Simulation summary

At the LDA level, SnGe2C4Si (I-4) (remark: doubtful: it includes the strain energy of another functional's geometry) shows an enthalpy of mixing ΔH_mix from the I4̄ end members SnGe₆Si and SnC₆Si of -81.83 meV/atom.